First-principles data

At the r2SCAN level, Mn at infinite dilution in CaPtAl (space group Pnma) (remark: it replaces Al) shows a heat of solution at saturation of 0.16 eV, a change of volume of 2.4 Å³ per solute atom and a solute moment of 4.1 μB.
According to r2SCAN, Ir at infinite dilution in rutile-type ruthenium(IV) oxide (remark: it replaces Ru) has a heat of solution at saturation of 0.02 eV, a change of volume of 0.4 Å³ per solute atom and a solute moment of 0.3 μB.
At the r2SCAN level, dilute B_Ge in Sc5Ge4 (space group Pnma) shows a heat of solution at saturation of 1.85 eV and a change of volume of -13.5 Å³ per solute atom.
At the r2SCAN level, Se at infinite dilution in YMoC2 (space group Pnma) (remark: it replaces C) shows a heat of solution at saturation of 3.33 eV and a change of volume of 14.1 Å³ per solute atom.
According to r2SCAN, a dilute Cu solute in Co23B6 (space group Fm-3m) (remark: it replaces Co) has a heat of solution at saturation of 0.07 eV and a change of volume of 0.2 Å³ per solute atom.
At the r2SCAN level, Al at infinite dilution in PrPdZn (space group P-62m) (remark: it replaces Zn) shows a heat of solution at saturation of 0.03 eV and a change of volume of 1.6 Å³ per solute atom.
At the r2SCAN level, a dilute Cu solute in Ni2Ta9S6 (space group P-62m) (remark: it replaces Ni) shows a heat of solution at saturation of 0.18 eV and a change of volume of 0.5 Å³ per solute atom.
According to r2SCAN, a dilute vanadium substitutional on Mo in dimolybdenum carbide (Mo2C) (space group P-31m) has a heat of solution at saturation of 0.14 eV and a change of volume of -2.3 Å³ per solute atom.
According to r2SCAN, Mn at infinite dilution in La2Ni2In (space group Pbam) (remark: it replaces In) has a heat of solution at saturation of 0.54 eV, a change of volume of -3.5 Å³ per solute atom and a solute moment of 4.3 μB.
At the r2SCAN level, Te at infinite dilution in Nb5N6 (space group P63/mcm) (remark: it replaces Nb) shows a heat of solution at saturation of 5.39 eV and a change of volume of 5.9 Å³ per solute atom.
At the r2SCAN level, a dilute Pd solute in Ta3Al2C (space group P4132) (remark: it replaces Al) shows a heat of solution at saturation of 0.52 eV and a change of volume of 0.3 Å³ per solute atom.
At the r2SCAN level, Si at infinite dilution in Nb2AlC MAX phase (remark: it replaces Al) shows a heat of solution at saturation of 0.90 eV and a change of volume of -0.9 Å³ per solute atom.
At the r2SCAN level, Cu at infinite dilution in Pd7Se2 (space group P21/c) (remark: it replaces Pd) shows a heat of solution at saturation of 0.44 eV and a change of volume of -2.1 Å³ per solute atom.
At the r2SCAN level, S at infinite dilution in FeAl3Si2 (space group Pbcn) (remark: it replaces Si) shows a heat of solution at saturation of 2.07 eV and a change of volume of 0.4 Å³ per solute atom.
At the r2SCAN level, dilute Mg_V in V3B2 (space group P4/mbm) shows a heat of solution at saturation of 2.19 eV and a change of volume of 3.2 Å³ per solute atom.
At the r2SCAN level, Ir at infinite dilution in NiAs-type platinum monobismuthide (space group P63/mmc) (remark: it replaces Pt) shows a heat of solution at saturation of 0.53 eV and a change of volume of -2.5 Å³ per solute atom.